Simulation summary

Crystal & Space group & Method & Result \\
\hline
K2BiSi3O9 & R3 & r2SCAN & mean Bader charge (K) 0.89 e; mean Bader charge (Bi) 2.40 e; mean Bader charge (Si) 3.32 e; mean Bader charge (O) -1.57 e \\
Pb4MnSb3O13 & Cm & r²SCAN+U & mean Bader charge (Pb) 1.39 e; mean Bader charge (Mn) 1.90 e; mean Bader charge (Sb) 3.08 e; mean Bader charge (O) -1.29 e \\
Sr2LaIrO6 & R-3 & r2SCAN & mean Bader charge (Sr) 1.62 e; mean Bader charge (La) 2.07 e; mean Bader charge (Ir) 2.06 e; mean Bader charge (O) -1.23 e \\
AlPt$_{3}$Y$_{3}$ & Cmcm & r2SCAN & mean Bader charge (Y) 1.73 e; mean Bader charge (Pt) -2.24 e; mean Bader charge (Al) 1.51 e \\
Ca3Zn11 & Immm & r2SCAN & mean Bader charge (Ca) 1.36 e; mean Bader charge (Zn) -0.37 e \\
La$_{4}$Sb$_{3}$N$_{2}$ & C2/m & r²SCAN+rVV10 & mean Bader charge (La) 1.68 e; mean Bader charge (Sb) -1.14 e; mean Bader charge (N) -1.64 e \\
Pd$_{2}$MgSc & P4/mmm & r2SCAN & mean Bader charge (Sc) 1.61 e; mean Bader charge (Mg) 1.57 e; mean Bader charge (Pd) -1.59 e \\
CsRb2Na3I6 & C2/m & r²SCAN+rVV10 & mean Bader charge (Cs) 0.79 e; mean Bader charge (Rb) 0.82 e; mean Bader charge (Na) 0.87 e; mean Bader charge (I) -0.84 e \\
PuY$_{2}$Rb$_{3}$Te$_{6}$ & C2/m & r²SCAN+rVV10 & mean Bader charge (Rb) 0.78 e; mean Bader charge (Y) 1.89 e; mean Bader charge (Pu) 1.63 e; mean Bader charge (Te) -1.29 e \\
Nb$_{4}$BTe$_{5}$ & C2/m & r2SCAN & mean Bader charge (Nb) 1.24 e; mean Bader charge (B) -1.70 e; mean Bader charge (Te) -0.65 e \\
Ti5Sb & P-62m & r2SCAN & mean Bader charge (Ti) 0.35 e; mean Bader charge (Sb) -1.75 e \\
CrIr$_{2}$Ge & I4/mmm & r2SCAN & mean Bader charge (Ir) -0.78 e; mean Bader charge (Cr) 1.08 e; mean Bader charge (Ge) 0.49 e \\
In$_{5}$Rh$_{6}$Ca & Cmmm & r2SCAN & mean Bader charge (Ca) 1.28 e; mean Bader charge (Rh) -0.73 e; mean Bader charge (In) 0.62 e \\
Rh$_{2}$BaB$_{2}$N & I4/mmm & r2SCAN & mean Bader charge (Ba) 1.33 e; mean Bader charge (Rh) -0.38 e; mean Bader charge (B) 0.81 e; mean Bader charge (N) -2.19 e \\
UNaCs$_{2}$OF$_{5}$ & I4mm & r²SCAN+U & mean Bader charge (Cs) 0.90 e; mean Bader charge (Na) 0.91 e; mean Bader charge (U) 2.63 e; mean Bader charge (O) -1.24 e; mean Bader charge (F) -0.82 e \\
Ru$_{5}$Ta$_{4}$Sc & P4/mmm & r2SCAN & mean Bader charge (Sc) 1.53 e; mean Bader charge (Ta) 1.22 e; mean Bader charge (Ru) -1.28 e \\